First-principles data

1. orthorhombic Y2SiP4O15 (P2_12_12, No. 18), p-type carriers: HSE06 + SOC Seebeck coefficient (1e+18 cm⁻³ doping, 300 K) 668 μV/K, Seebeck coefficient (1e+19 cm⁻³ doping, 300 K) 470 μV/K, Seebeck coefficient (1e+20 cm⁻³ doping, 300 K) 272 μV/K, Seebeck coefficient (1e+21 cm⁻³ doping, 300 K) 89 μV/K
2. monoclinic AgIrS2O8 (C2/m, No. 12), electron carriers: HSE06 + SOC Seebeck coefficient (1e+18 cm⁻³ doping, 300 K) -736 μV/K, Seebeck coefficient (1e+19 cm⁻³ doping, 300 K) -538 μV/K, Seebeck coefficient (1e+20 cm⁻³ doping, 300 K) -339 μV/K, Seebeck coefficient (1e+21 cm⁻³ doping, 300 K) -139 μV/K
3. tetragonal Ga2CuAgSe4 (I-4, No. 82), electron carriers: HSE06 + SOC Seebeck coefficient (1e+18 cm⁻³ doping, 300 K) -223 μV/K, Seebeck coefficient (1e+19 cm⁻³ doping, 300 K) -78 μV/K, Seebeck coefficient (1e+20 cm⁻³ doping, 300 K) -22 μV/K
4. Pb2O3 (Cmcm), holes: HSE06 + SOC Seebeck coefficient (1e+18 cm⁻³ doping, 300 K) 630 μV/K, Seebeck coefficient (1e+19 cm⁻³ doping, 300 K) 434 μV/K, Seebeck coefficient (1e+20 cm⁻³ doping, 300 K) 249 μV/K, Seebeck coefficient (1e+21 cm⁻³ doping, 300 K) 123 μV/K
5. triclinic C20H26O16Zn2 (P-1, No. 2), p-type carriers: HSE06 + SOC (remark: The holes are so heavy that they may hop rather than move in bands, which the calculation assumes) Seebeck coefficient (1e+18 cm⁻³ doping, 300 K) 690 μV/K, Seebeck coefficient (1e+19 cm⁻³ doping, 300 K) 491 μV/K, Seebeck coefficient (1e+20 cm⁻³ doping, 300 K) 293 μV/K, Seebeck coefficient (1e+21 cm⁻³ doping, 300 K) 88 μV/K
6. cubic Sc2GeSe4 (Fd-3m, No. 227), electron carriers: HSE06 + SOC Seebeck coefficient (1e+18 cm⁻³ doping, 300 K) -637 μV/K, Seebeck coefficient (1e+19 cm⁻³ doping, 300 K) -439 μV/K, Seebeck coefficient (1e+20 cm⁻³ doping, 300 K) -246 μV/K, Seebeck coefficient (1e+21 cm⁻³ doping, 300 K) -86 μV/K
7. double perovskite TaLuBa2O6, p-type carriers: r2SCAN + SOC Seebeck coefficient (1e+18 cm⁻³ doping, 300 K) 707 μV/K, Seebeck coefficient (1e+19 cm⁻³ doping, 300 K) 509 μV/K, Seebeck coefficient (1e+20 cm⁻³ doping, 300 K) 312 μV/K, Seebeck coefficient (1e+21 cm⁻³ doping, 300 K) 134 μV/K
8. monoclinic Al2GaCu3Se6 (C2, No. 5), electron carriers: r2SCAN + SOC Seebeck coefficient (1e+18 cm⁻³ doping, 300 K) -246 μV/K, Seebeck coefficient (1e+19 cm⁻³ doping, 300 K) -91 μV/K, Seebeck coefficient (1e+20 cm⁻³ doping, 300 K) -24 μV/K
9. AuInSe2 (I-42m), holes: r2SCAN + SOC Seebeck coefficient (1e+18 cm⁻³ doping, 300 K) 600 μV/K, Seebeck coefficient (1e+19 cm⁻³ doping, 300 K) 402 μV/K, Seebeck coefficient (1e+20 cm⁻³ doping, 300 K) 210 μV/K, Seebeck coefficient (1e+21 cm⁻³ doping, 300 K) 68 μV/K
10. M'-TaTbO4, p-type carriers: HSE06 Seebeck coefficient (1e+18 cm⁻³ doping, 300 K) 597 μV/K, Seebeck coefficient (1e+19 cm⁻³ doping, 300 K) 400 μV/K, Seebeck coefficient (1e+20 cm⁻³ doping, 300 K) 213 μV/K, Seebeck coefficient (1e+21 cm⁻³ doping, 300 K) 78 μV/K
11. orthorhombic Lu2CaO4 (Pnma, No. 62), electron carriers: HSE06 + SOC Seebeck coefficient (1e+18 cm⁻³ doping, 300 K) -468 μV/K, Seebeck coefficient (1e+19 cm⁻³ doping, 300 K) -273 μV/K, Seebeck coefficient (1e+20 cm⁻³ doping, 300 K) -106 μV/K, Seebeck coefficient (1e+21 cm⁻³ doping, 300 K) -26 μV/K
12. LaO(NO3) (Pcca), electrons: HSE06 + SOC (remark: The electrons are so heavy that they may hop rather than move in bands, which the calculation assumes) Seebeck coefficient (1e+18 cm⁻³ doping, 300 K) -768 μV/K, Seebeck coefficient (1e+19 cm⁻³ doping, 300 K) -569 μV/K, Seebeck coefficient (1e+20 cm⁻³ doping, 300 K) -371 μV/K, Seebeck coefficient (1e+21 cm⁻³ doping, 300 K) -172 μV/K